First-principles data

Compound	Symmetry	System	Method	Remark	Result
monoclinic SnWO5	Pm	under 4 GPa	GGA-PBE	-	d_max from O to its first coordination shell 2.195 Å; volume change -4.416 %
orthorhombic Sr2HfZrO6	Pmm2	-	GGA-PBEsol	-	d_max from O to its first coordination shell 2.133 Å
SiO2	C2/c	-1.5% biaxial strain in the (001) plane	GGA-PBE	-	d_max from O to its first coordination shell 1.638 Å; εzz (z normal to the (001) plane) -0.103 %
monoclinic ordered Mg0.25Zn0.75O	Cm	under biaxial strain of +4.5% in the (001) plane	GGA-PBE	-	d_max from O to its first coordination shell 2.049 Å; εzz (z normal to the (001) plane) -5.044 %
theta-Al2O3	-	under biaxial strain of +3% in the (001) plane	GGA-PBEsol	-	d_max from O to its first coordination shell 2.045 Å; εzz (z normal to the (001) plane) -1.421 %
MgHf2O5	Cmcm	at 5 GPa	GGA-PBEsol	-	d_max from O to its first coordination shell 2.224 Å; volume change -2.913 %
monoclinic BaSrHfZrO6	P2/m	under 6 GPa	r²SCAN	-	d_max from O to its first coordination shell 2.085 Å; volume change -3.440 %
monoclinic RuO4	C2/c	-0.8% uniaxial strain parallel to [001]	r2SCAN+D3(BJ)	-	d_max from O to its first coordination shell 1.689 Å; strain averaged over the two transverse directions 0.202 %
orthorhombic Zr3N2O3	Cmc21	under biaxial strain of -2% in the (100) plane	GGA-PBEsol	-	d_max from O to its first coordination shell 2.314 Å; εzz (z normal to the (100) plane) 1.939 %
orthorhombic SrPbZr2O6	Pmm2	+1.5% uniaxial strain parallel to [010]	GGA-PBEsol	-	d_max from O to its first coordination shell 2.207 Å; strain averaged over the two transverse directions -0.399 %
Si2GeO6	C222	-1.2% biaxial strain in the (100) plane	GGA-PBEsol	-	d_max from O to its first coordination shell 1.745 Å; εzz (z normal to the (100) plane) 1.201 %
monoclinic Na2LiCo3O6	C2/m	under biaxial strain of -3% in the (001) plane	GGA-PBE	-	d_max from O to its first coordination shell 1.979 Å; εzz (z normal to the (001) plane) 2.687 %
orthorhombic HfGe2TiO8	Pmm2	+2% uniaxial strain parallel to [010]	PBE+D3(BJ)	-	d_max from O to its first coordination shell 2.229 Å; strain averaged over the two transverse directions -0.435 %
InAl3O6	Cm	+1% biaxial strain in the (001) plane	GGA-PBE	-	d_max from O to its first coordination shell 2.209 Å; εzz (z normal to the (001) plane) -0.519 %
orthorhombic BaCaTi2O6	Imm2	under biaxial strain of +2% in the (100) plane	GGA-PBEsol	-	d_max from O to its first coordination shell 2.023 Å; εzz (z normal to the (100) plane) -0.873 %
monoclinic MgLa2TiO6	P21/c	under 3 GPa	GGA-PBE	-	d_max from O to its first coordination shell 2.081 Å; volume change -2.000 %
BaSrCuO3	Imm2	-2% biaxial strain in the (001) plane	GGA-PBE	-	d_max from O to its first coordination shell 2.010 Å; εzz (z normal to the (001) plane) 1.557 %
La2TaAsO8	Cm	-1% biaxial strain in the (001) plane	GGA-PBEsol	-	d_max from O to its first coordination shell 1.983 Å; εzz (z normal to the (001) plane) 1.342 %
monoclinic Sn2GeSiO8	Pm	under biaxial strain of -0.75% in the (001) plane	GGA-PBEsol	-	d_max from O to its first coordination shell 2.275 Å; εzz (z normal to the (001) plane) 0.878 %
CrMnO4	P21/m	+1.6% uniaxial strain along [001]	GGA-PBEsol	-	d_max from O to its first coordination shell 1.918 Å; strain averaged over the two transverse directions -0.858 %
KLiTa2O6	R3	+1.5% biaxial strain in the (0001) plane, other dimensions held	GGA-PBEsol	doubtful	d_max from O to its first coordination shell 2.096 Å
orthorhombic Pb2HfSnO6	Pmm2	under biaxial strain of +3.6% in the (001) plane	GGA-PBEsol	-	d_max from O to its first coordination shell 2.132 Å; εzz (z normal to the (001) plane) -2.182 %
Hf2N2O	C2/c	-2% biaxial strain in the (001) plane	r²SCAN	-	d_max from O to its first coordination shell 2.298 Å; εzz (z normal to the (001) plane) 1.836 %
TiIrO4	Pmmm	-	GGA-PBE	-	d_max from O to its first coordination shell 2.016 Å
monoclinic ordered Mg0.2Zn0.8O	C2/m	+2.25% uniaxial strain parallel to [001]	r²SCAN	-	d_max from O to its first coordination shell 2.154 Å; strain averaged over the two transverse directions -0.566 %
Li4GeCO6	C2	at 4 GPa	r²SCAN	-	d_max from O to its first coordination shell 1.931 Å; volume change -5.658 %
monoclinic ordered Hf0.5Ti0.5O2	P21/m	under 3 GPa	GGA-PBE	-	d_max from O to its first coordination shell 2.297 Å; volume change -2.027 %
diopside (CaMgSi2O6)	-	under biaxial strain of +2% in the (001) plane	r²SCAN	-	d_max from O to its first coordination shell 1.686 Å; εzz (z normal to the (001) plane) -0.748 %
orthorhombic ordered Zr0.75Ti0.25O2	Amm2	under 8 GPa	r²SCAN	-	d_max from O to its first coordination shell 2.074 Å; volume change -4.008 %
monoclinic InScO3	C2/m	under 5 GPa	GGA-PBEsol	-	d_max from O to its first coordination shell 2.403 Å; volume change -3.030 %
orthorhombic VO2	Pmc21	-	GGA-PBE	not the ground state; doubtful: the cell's symmetry or starting geometry may have kept it from a lower structure	d_max from O to its first coordination shell 2.001 Å
Ta3SbO10	Pmm2	-1.2% uniaxial strain along [001]	GGA-PBEsol	-	d_max from O to its first coordination shell 2.194 Å; strain averaged over the two transverse directions 0.337 %